First-principles data

Formula & Space group & Theory & k_film(248 nm) & 248 nm refractive index (RI) of the film \\
\hline
tetragonal Cu3YBa2O6 & - & r²SCAN+U with the gap of HSE06, with independent particles & 0.37 & 2.49 \\
Ti2MnZnO6 & R3, rhombohedral & r²SCAN+U with the gap of HSE06, with independent particles & 0.63 & 2.97 \\